DFT results

We ran r2SCAN meta-GGA on a (001)-oriented slab of SrPtIn (thickness ≈ 14 Å, indices referred to the ordered cell) and found that its calculated VBM–CBM gap is 0.0 eV.